DFT results

PET-MAD gives Ir₄TiHfSc₂ (001) (#6) a machine learning force field (MLFF) energy of nondissociative CO adsorption at MLFF-relaxed geometries of -1.93 eV.